First-principles data

Co3Ga (space group I4/mmm), (100) surface, 7.2 Å film by r²SCAN → surface formation energy 1.91 J m⁻²
(010)-oriented Zr₂Ni₂Ge₃ surface (space group Cmcm), slab thickness = 8.5 Å by MACE-MPA-0 (machine-learned potential) → surface formation energy 0.71 J m⁻²
(100)-oriented Ir₂Nb₂Mg surface (space group P4/mbm), slab thickness = 15.3 Å by PBEsol → surface formation energy 2.70 J m⁻²
(100)-oriented Na₂RbH₃ surface (space group Immm), slab thickness = 7.6 Å by r²SCAN → surface formation energy 0.32 J m⁻²